Task: estimate the rev-vdW-DF2//r²SCAN+rVV10 result for MoO2Cl2 adsorbed on a full inhibitor layer of ethanol (bound by EtOH + OH* → C2H5O* + H2O; 3.4 per nm²) on amorphous SiO2 with 4.1 OH per nm² (1.45 nm² cell) (remark: not checked against measurements; one patch of a glass that a learned potential made; the slab has a lower form).
Answer: molecular adsorption energy (negative if bound) -0.46 eV

Task: estimate the rev-vdW-DF2//r²SCAN+rVV10 result for WOCl4 adsorbed on a-Al<sub>2</sub>O<sub>3</sub> slab with 7.2 surface OH per nm² (1.11 nm² periodic slab model) (remark: not checked against measurements; includes a surface proton's move; one patch of a glass that a learned potential made; the slab has a lower form).
Answer: molecular adsorption energy (negative if bound) -1.46 eV

Task: estimate the r²SCAN+rVV10 result for methoxo(methyl)bis(methylcyclopentadienyl)hafnium adsorbed on a full inhibitor layer of pyridine (bound by pyridine → C5H4N* + ½ H2; 4.7 per nm²), less one molecule per cell, on W(110) (clean surface) (1.48 nm² periodic slab model) (remark: not checked against measurements; the reference layer relaxed to a lower form).
Answer: molecular adsorption energy (negative if bound) -1.02 eV

Task: estimate the optB88-vdW//r²SCAN+rVV10 result for BCl3 adsorbed on a-HfO<sub>2</sub> slab with 6.7 surface OH per nm² (1.19 nm² periodic slab model) (remark: not checked against measurements; includes a surface proton's move; one patch of a glass that a learned potential made).
Answer: molecular adsorption energy (negative if bound) -2.09 eV

Q: What does RPBE//r²SCAN+rVV10 give for tetrakis(dimethylamido)hafnium adsorbed on bare TiN(100) (1.16 nm² cell) (remark: not checked against measurements)?
A: The molecular adsorption energy (negative if bound) is 0.68 eV.

Task: estimate the rev-vdW-DF2//r²SCAN+rVV10 result for MoO2Cl2 adsorbed on a full inhibitor layer of (dimethylamino)trimethylsilane (bound by SiMe3(NMe2) + H* → SiC3H9* + C2H7N; 3.4 per nm²), less one molecule per cell, on 2×1 reconstruction of Si(100) with one OH and one H coadsorbed on each dimer and OH at the same end of every dimer in a row (1.18 nm² periodic slab model) (remark: not checked against measurements).
Answer: molecular adsorption energy (negative if bound) -0.66 eV

Task: estimate the r²SCAN+rVV10 result for MoO2Cl2 adsorbed on a full inhibitor layer of (dimethylamino)trimethylsilane (bound by SiMe3(NMe2) → SiC5H14N* + ½ H2; 1.8 per nm²) on bare Pt(111) (1.67 nm² cell) (remark: not checked against measurements).
Answer: molecular adsorption energy (negative if bound) -0.65 eV

Task: estimate the rev-vdW-DF2//r²SCAN+rVV10 result for H2 adsorbed on β-Si3N4(0001) with 6.0 OH and 6.0 NH per nm², carrying the product of Ru(dmbd)(CO)3 → Ru(dmbd)(CO)2* + CO (1.50 nm² periodic slab model) (remark: not checked against measurements; the slab has a lower form).
Answer: molecular adsorption energy (negative if bound) -0.08 eV